DFT (r2SCAN) gives orthorhombic Y$_{2}$W$_{3}$O$_{12}$ a mean atomic volume of 21.1 A^3/atom. DFT (r2SCAN) predicts that Mg9Sb2PN3 (space group P4/mmm) has an incompressibility of 90 GPa. r2SCAN+rVV10 gives Ge$_{3}$SbTe$_{5}$ (space group P3m1) a formation energy of -0.06 eV per atom. DFT (r2SCAN) gives Sr$_{3}$LaH$_{9}$ (strontium lanthanum hydride) (space group Pm$\bar{3}$m) a rigidity modulus of 31 GPa and a tensile modulus of 74 GPa. DFT (r2SCAN) predicts that the (32-1) surface of Na2Ta5N8 (space group P2/c) has an E$_{vac}$ − E$_{F}$ of 2.84 eV. hybrid DFT (HSE06) gives MgCdZn$_{2}$Be$_{4}$Te$_{8}$ (space group P1) a hole Fermi surface complexity factor (HSE06) of 0.9, a m$_{h}$* in the lightest direction (HSE06) of 0.37 m_0, a HSE06-calculated hole mass m$_{h}$ along the highest-mass direction of 0.99 m_0, a HSE06 minimum direct VB1–VB2 splitting near the VBM of 0.07 eV, an assured hole complexity factor calculated with the HSE06 hybrid functional of 0.9 and an assured DOS mass m$_{d}$* for holes from HSE06 of 0.46 m_0. r2SCAN+rVV10 gives LaAl3Te6 (space group P4/ncc) a rigidity modulus of 19 GPa and a tensile modulus of 46 GPa. DFT (r2SCAN) gives Sc9GaN9 (space group P4/mmm) a weighted surface energy of the Wulff shape of 0.72 J/m^2, a surface area fraction of the dominant form on the equilibrium crystal shape of 63 %, a Wulff shape flatness of 3.51, an elongation of the equilibrium crystal habit of 1, a sphericity (Wulff construction) of 0.68 and a formation energy at a particle size of 5 nm of -1.900 eV per atom. r2SCAN+rVV10 predicts that Sr$_{5}$Bi$_{3}$O (strontium bismuth oxide) (space group I4/mcm) has a mean atomic volume of 33.1 A^3/atom. DFT (r2SCAN) gives TlLaGe$_{2}$O$_{6}$ (space group C2/c) a computed bandgap of 4.02 eV. PBE0 predicts that BaCa(O$_{2}$)$_{2}$ (space group P$\bar{1}$) (treated as non-magnetic) has a formation energy of -1.93 eV per atom. DFT (r2SCAN) predicts that the (001) face of intermetallic Ru$_{3}$Zn (space group P2$_{1}$/m) (slab: large) has a r²SCAN ΔE$_{ads}$(F) of -0.50 eV. r2SCAN+rVV10 predicts that the (10-1) surface of In3AsSe3 (space group Pm) has a surface energy per unit area of 0.55 J/m^2. hybrid DFT (HSE06) gives CaTa$_{2}$O$_{4}$ (calcium tantalum oxide) (space group Pbcm) a computed E$_{g}$^dir of 2.64 eV and a computed band gap in the presence of spin-orbit coupling of 2.20 eV. hybrid DFT (HSE06) gives Hf$_{5}$O$_{9}$S (space group P2$_{1}$/c) a computed E$_{g}$^dir of 2.15 eV. DFT (r2SCAN) predicts that Zr5Ir3Au7 (space group Cmcm) has a net spin moment of 0.00 μB/atom.